First-principles data

amorphous SiO2 with 4.1 OH per nm², band of the Si-O stretch of OH bonded to Si (mixed with the bend of OH bonded to Si; the highest in wavenumber of 3 such; one mode per cell) at the reacting site after the step O-SiHCl2* + H2O → O-SiHCl(OH)* + HCl (earlier: SiHCl3 binds at O-H and loses Cl as HCl), 1.5 nm² cell by rev-vdW-DF2 (remark: such values missed their lab check in r2SCAN+rVV10; one small patch, and a learned potential made the glass; the product may have lower forms) => harmonic frequency 1001 cm⁻¹
amorphous InGaZnO4 surface with 6.9 OH groups per nm², band of the Al-Cl stretch of Cl bonded to Al (one mode per cell) at the reacting site before the step O-H* + O-AlCl2* → (O)2AlCl* + HCl (earlier: AlCl3 monomer binds at O-H and loses Cl as HCl), in-plane cell area of 1.2 nm² by DFT-PBEsol (remark: such values missed their lab check in r2SCAN+rVV10; one small patch, and a learned potential made the glass; other bonds also changed, which the equation doesn't show) => harmonic frequency 525 cm⁻¹